Computed values

Calculations on MgCrSi4O10 (P4/ncc) with r2SCAN+U yield a m_e* (DOS) of 0.63 m_0, an effective density of states in the conduction band at 300 K of 1.3e+19 cm⁻³, a ΔE to next CB (same spin) of 0.23 eV and an energy separation to the next valence band of the same spin of 0.00 eV. Calculations on CsMgCd3As3 (Pmm2) with r2SCAN+rVV10 yield a m_e* (DOS) of 0.14 m_0, an effective density of states in the conduction band at 300 K of 1.3e+18 cm⁻³, an energy separation between the two lowest conduction bands of 0.18 eV, an effective mass of holes of 0.96 m_0, a m_dh* of 1.3 m_0 and an effective valence band density of states (300 K) of 3.8e+19 cm⁻³. With r2SCAN+rVV10, we obtain for ordered Cs0.6Na0.4I (Immm) a m_e* (DOS) of 0.33 m_0, an effective density of states in the conduction band at 300 K of 4.8e+18 cm⁻³, an energy separation between the two lowest conduction bands of 0.33 eV, an effective mass of holes of 2.8 m_0, a m_dh* of 4.5 m_0 and an effective valence band density of states (300 K) of 2.4e+20 cm⁻³. Calculations on K2Na2HgAs2 (R-3m) with r2SCAN+rVV10 yield a m_e* (DOS) of 0.27 m_0, an effective density of states in the conduction band at 300 K of 3.4e+18 cm⁻³, an energy separation between the two lowest conduction bands of 2.00 eV, an effective mass of holes of 3.3 m_0, a m_dh* of 5.6 m_0 and an effective valence band density of states (300 K) of 3.4e+20 cm⁻³.